DFT results

ordered Zr₀.₇₅Ti₀.₂₅MoGe [Pm, No. 6]; PET-OMat-S (machine-learned potential); G_H: 93.11 GPa; VRH Young's modulus: 234.7 GPa; highest Γ-point phonon frequency of the simulation cell: 297.9 cm^-1; energy relative to the composition-weighted average of ZrMoGe and TiMoGe in their Pnma forms: 7.601 meV per atom; isotropic Poisson ratio (VRH): 0.260; polycrystalline longitudinal sound velocity: 5.994 km/s
Cu₂La₃Zn₇ [C2/m, No. 12], (100)-oriented surface, 13.2 Å thick film; DFT-LDA; density of states within about 0.2 eV of the Fermi energy: 0.614 states/eV per atom
Co₂SiZn [Fm3̄m, No. 225], (110)-oriented surface, 7.9 Å thick film; vdW-DF3-opt2; work function φ: 5.2 eV
C₂O₆Ti [P2₁/c, No. 14], Bi atom occupying a Ti lattice site, 1/4 substitution; EV93; total spin moment m_s of the cell: 1.001 Bohr magnetons; largest local spin magnetic moment μ_spin: 0.142 Bohr magnetons
CaMgSc₂Zn₄ [R3̄m, No. 166], (101̄0)-oriented surface, 4.1 Å thick film; r2SCAN meta-GGA; γ_surf: 1.2 J/m2
NiGaO3 [R-3], (001) surface, 8.8 Å film; DFT (PBEsol); largest local spin magnetic moment μ_spin: 1.356 Bohr magnetons
CTaTi₃ [C2/m, No. 12]; r2SCAN meta-GGA; density of states within about 0.4 eV of the Fermi energy: 0.880 states/eV per atom
InSSc₂ [R3m, No. 160]; vdW-DF3-opt2 (remark: without LO-TO splitting); highest phonon wavenumber at q = 0 (without LO–TO splitting): 359 cm^-1
Co4Cu5 [I4/mmm]; vdW-DF-C09; density of states within about 0.4 eV of the Fermi energy: 0.881 states/eV per atom; electron spin polarization in an energy window around E_F: -63.40 %; largest local spin magnetic moment μ_spin: 1.587 Bohr magnetons
Cu₂ZnZr₂ [P4/mbm, No. 127], neutral vacant Zn site, 30 atoms per supercell; HSE06 hybrid DFT; density of states within about 0.4 eV of the Fermi energy: 0.692 states/eV per atom
Hg₂Te₃Zn [P3m1, No. 156], (112̄0)-oriented surface, 9.0 Å thick film; r2SCAN meta-GGA; mean nearest-neighbour (NN) spacing: 2.694 Å; z_max − z_min of the slab's atomic positions: 7.559 Å; minimum nearest-neighbour distance: 2.600 Å
Ba2LaHfO6 [C2/m], Nb substituting for Hf, 1 in 4; TM; density of states within about 0.4 eV of the Fermi energy: 0.843 states/eV per atom
La₂Mg [Cmcm, No. 63], (001)-oriented surface, 8.6 Å thick film; MACE-MPA-0 (machine-learned potential) (remark: doubtful: the cells may differ in a second way, such as a distortion that only some of them made, so their differences needn't come from the stated change); γ_surf: 0.6 J/m2
In4Al3P5Sb2 [Cm], neutral Al vacancy (site 3 of 3), 42-atom cell; HSE06 hybrid DFT; largest local spin magnetic moment μ_spin: 0.228 Bohr magnetons
Ti4C2O [C2/m], (001) surface, 9.2 Å film; BEEF-vdW (remark: doubtful: it includes the strain energy of another functional's geometry); γ_surf: 2.2 J/m2
MoP₂ [Cmc2₁, No. 36], In atom occupying a Mo lattice site, 1/12 substitution; optB88-vdW; density of states within about 0.4 eV of the Fermi energy: 0.262 states/eV per atom
AuGa₂RhSr [P4/nmm, No. 129], (110)-oriented surface, 8.7 Å thick film; rev-vdW-DF2 (remark: doubtful); density of states within about 0.2 eV of the Fermi energy: 0.452 states/eV per atom
Nb2GaC MAX phase [P63/mmc], Hf substituting for Nb, 1 in 16; HSE06 hybrid DFT; density of states within about 0.4 eV of the Fermi energy: 0.317 states/eV per atom
ordered Sn₀.₄Ge₀.₆ [Cm, No. 8], neutral Ge-on-Sn antisite defect (site 1 of 4), Sn-rich environment, 30 atoms per supercell; HSE06 hybrid DFT (remark: doubtful: it includes the strain energy of another functional's geometry); formation energy: 0.0 eV
ScPdP [Pnma], (001) surface, 14.9 Å film; DFT-LDA; work function φ: 3.0 eV
IrPtSi₂Y [P4/nmm, No. 129], (100)-oriented surface, 6.1 Å thick film; HSE06 hybrid DFT (remark: doubtful: it includes the strain energy of another functional's geometry); γ_surf: 2.0 J/m2
CuPd₂Ta [I4/mmm, No. 139], (100)-oriented surface, 7.7 Å thick film; r2SCAN meta-GGA; γ_surf: 2.3 J/m2
AsB₃P₂ [P3m1, No. 156], neutral vacant P site (site 1 of 2), 24 atoms per supercell; PBEsol+D3(BJ) (remark: doubtful: the cell, or its vacuum, may be too small for this result); theoretical width of the largest electronic gap close to E_F: 0.632 eV; theoretical energy gap between occupied and unoccupied states: 0.632 eV
F₂O₆P₂Zr [P3̄m1, No. 164], two-dimensional structure, 2L; HSE06+D3; E_vac − E_VBM: 9.2 eV